First-principles data

HfWGe2Si2 in P4mm was studied in revTPSS, where its electronic density of states near the Fermi level (within about 0.2 eV) equals 0.278 states/eV per atom. RbMoSeO6 in P312 was studied in DFT (r2SCAN) (remark: doubtful: a missing or small moment may come from starting with too little spin, or none), where its electronic density of states near the Fermi level (within about 0.2 eV) equals 0.190 states/eV per atom. Within DFT-LDA, Au2C (gold carbide) in P63/mmc (same cell size and shape as Au2B) is found to have an electronic density of states near the Fermi level (within about 0.2 eV) of 0.415 states/eV per atom. Within HISS, NbWVC3 (niobium tungsten vanadium carbide) in Amm2 is found to have an electronic density of states near the Fermi level (within about 0.2 eV) of 0.301 states/eV per atom. intermetallic BaAuZn3 in I4mm was studied in DFT (PBEsol), where its electronic density of states near the Fermi level (within about 0.2 eV) equals 0.581 states/eV per atom, its isotropically averaged Drude plasma energy equals 5.027 eV, its ωp (basal plane) equals 5.417 eV, its ωp ∥ c equals 4.137 eV, its direction-averaged ρλ equals 12.57 10⁻¹⁶ Ω m² and its basal-plane resistivity scaling figure of merit (ρ0λ) equals 10.71 10⁻¹⁶ Ω m². SrScGa2 in Amm2 was studied in optB88-vdW, where its electronic density of states near the Fermi level (within about 0.2 eV) equals 0.714 states/eV per atom and its avg. Fermi velocity vF equals 3.227 10⁵ m/s. intermetallic Li5Pd in P-62m was studied in DFT (r2SCAN), where its electronic density of states near the Fermi level (within about 0.2 eV) equals 0.313 states/eV per atom. Within DFT (r2SCAN), CsCoS2 (cesium cobalt sulfide) in Immm (under uniaxial strain of -2.4% in the [001] direction) is found to have an electronic density of states near the Fermi level (within about 0.2 eV) of 0.417 states/eV per atom, a spin polarisation near the Fermi level of 56.90 %, a largest single-site spin moment (m_max) of 2.521 Bohr magnetons, a ΔE vs. the undeformed cell of 1.076 meV atom⁻¹ and an applied uniaxial stress (σ > 0 for tension) of -0.494 GPa.